Computed values

Q: What does HSE06+D3(BJ) give for C6HBr2N3O6 (C2)?
A: The wavenumber of the lowest-lying optical phonon at the Brillouin zone centre (negative if imaginary) is 42.34 cm^-1.

Task: estimate the SevenNet-l3i5 (machine-learned potential) result for AlCuF6 (R-3).
Answer: wavenumber of the lowest-lying optical phonon at the Brillouin zone centre (negative if imaginary) 131.5 cm^-1

Q: What does HSE06 give for IrRh6Zn (P4/mmm)?
A: The wavenumber of the lowest-lying optical phonon at the Brillouin zone centre (negative if imaginary) is 128.3 cm^-1.

Task: estimate the MACE-MPA-0 (machine-learned potential) result for Ag5Pd5Sn2 (Pmm2) (Pmm2 order with 58% unlike pairs).
Answer: wavenumber of the lowest-lying optical phonon at the Brillouin zone centre (negative if imaginary) 48.45 cm^-1

Q: What does WC give for BaCl6Te (C2) (remark: doubtful)?
A: The wavenumber of the lowest-lying optical phonon at the Brillouin zone centre (negative if imaginary) is -28.37 cm^-1.

Task: estimate the SevenNet-0 (machine-learned potential) result for ordered PdNiSn0.5Ge0.5 (C2/m).
Answer: wavenumber of the lowest-lying optical phonon at the Brillouin zone centre (negative if imaginary) 54.15 cm^-1

Q: What does MACE-MPA-0 (machine-learned potential) give for Ni7Au2 (P-62m)?
A: The wavenumber of the lowest-lying optical phonon at the Brillouin zone centre (negative if imaginary) is 41.90 cm^-1.

Task: estimate the PET-OMAD-S (machine-learned potential) result for mercury(II) cyanamide (R-3m).
Answer: wavenumber of the lowest-lying optical phonon at the Brillouin zone centre (negative if imaginary) 81.46 cm^-1

Q: What does PET-OMAD-S (machine-learned potential) give for Ag7Cu (Pmmm)?
A: The wavenumber of the lowest-lying optical phonon at the Brillouin zone centre (negative if imaginary) is 62.62 cm^-1.

Q: What does SevenNet-0 (machine-learned potential) give for CaMg2AgSi (I4mm)?
A: The wavenumber of the lowest-lying optical phonon at the Brillouin zone centre (negative if imaginary) is 95.67 cm^-1.

Q: What does PET-OMat-S (machine-learned potential) give for RhCu6Pt (P-6m2)?
A: The wavenumber of the lowest-lying optical phonon at the Brillouin zone centre (negative if imaginary) is 82.82 cm^-1.

Q: What does PBEsol give for As2Sc3Se (P-3m1)?
A: The wavenumber of the lowest-lying optical phonon at the Brillouin zone centre (negative if imaginary) is 117.6 cm^-1.